First-principles data

Calculations on O at a vacancy of Pt near Pt on Al's site in cubic AlPt (P213, No. 198) with r2SCAN meta-GGA (remark: not checked against measurements) yield a formation energy relative to that of off-center O on Al's site of -1.19 eV.